{"formula": "amorphous SiO2 with 4.1 OH per nm²", "case": "reaction O-H* + (O)2Al(OiPr)* → (O)3Al* + iPrOH (later ligand exchange; following O-H* + AlMe2(OiPr) → O-AlMe(OiPr)* + CH4 and then O-H* + O-AlMe(OiPr)* → (O)2Al(OiPr)* + CH4; the grafted Al is bonded to two O, one OH and one Si of the surface), 1.45 nm² cell", "xc": "r2SCAN+rVV10", "remark": "one patch of a glass that a learned potential made", "H-O distance at the transition state (a bond that the reaction forms) [Å]": 1.08, "O-H distance at the transition state (a bond that the reaction breaks) [Å]": 1.44, "Al-O distance at the transition state (a bond that the reaction breaks) [Å]": 1.81, "lower bound on the transition state's imaginary frequency [cm-1]": 617}